Simulation summary

DD-PBE0 on HSE06 geometries predicts that interstitial O in monoclinic ZrO₂ (charge +1, spin 1/2, about C1 symmetry, nucleus: Zr with 8 O at 2.10 to 2.30 Å, 2.19 Å from the atom with the most spin) (remark: this charge is never the stable one; the isotropic part is numerically unsure by about 3 MHz; the isotropic part lacks core polarization) has an isotropic ⁹¹Zr hyperfine coupling a of 8.54 MHz.
PBEsol on HSE06 geometries gives a La-on-Zr substitution in HfZrO₄ (space group Pc, #7) (polar orthorhombic phase, Hf and Zr in alternate (001) planes, charge 0, spin 1/2, about C1 symmetry, nucleus: Zr with 7 O at 2.02 to 2.28 Å, 2.12 Å from the atom with the most spin) (remark: a lower, rearranged state exists; the isotropic part is numerically unsure by about 3 MHz; the isotropic part lacks core polarization) an isotropic ⁹¹Zr hyperfine coupling a of 11.0 MHz.